Calculations on AlN:Li,Ta (12.5 and 12.5 cat%, respectively), layered hexagonal structure with the layers fixed flat (fully relaxed, single Al₃₆Li₆Ta₆N₄₈ SQS) with GGA-PBEsol (remark: not checked against measurements) yield a lattice constant a of 3.360 Å and a lattice constant c of 4.225 Å. With GGA-PBEsol, we obtain for layered hexagonal phase of ZnO with a cadmium cation fraction of 8.33%, constrained to stay flat (wz (0001) in-plane lattice, ε∥ = -1%, 1 SQS, Zn₄₄Cd₄O₄₈) (remark: not checked against measurements) a lattice constant a of 3.227 Å and a lattice constant c of 5.196 Å. Calculations on Pca21 HfO₂ with Se replacing 1.56% of the anions (variable-cell relaxation to zero stress, Hf₃₂O₆₃Se supercell) with GGA-PBEsol (remark: not checked against measurements) yield a lattice constant a of 5.250 Å, a lattice constant b of 5.043 Å and a lattice constant c of 5.053 Å. Calculations on NaCl-type AlN with 16.7% In and 16.7% Y substitution on the cation sublattice (fully relaxed, single Al₃₂In₈Y₈N₄₈ SQS) with GGA-PBEsol (remark: not checked against measurements) yield a lattice constant a of 4.344 Å.